wurtzite GaN with Sr on 25% of the cation sites and Si on 25% of the cation sites, stress-free, one quasi-random Ga24Sr12Si12N48 cell, single domain by r2SCAN+rVV10 → clamped-ion elastic stiffness C33 372 GPa